First-principles data

Within WC, MgCd3B8 (space group P6/mmm) (remark: doubtful: it includes the strain energy of another functional's geometry) is found to have a mixing energy relative to MgB2 and CdB2 in the P6/mmm structure of 1.025 meV atom⁻¹. ordered Mg0.75Cd0.25B2 (space group P6/mmm) was studied in LAK (remark: doubtful: it includes the strain energy of another functional's geometry), where its mixing energy relative to MgB2 and CdB2 in the P6/mmm structure equals 21.88 meV atom⁻¹.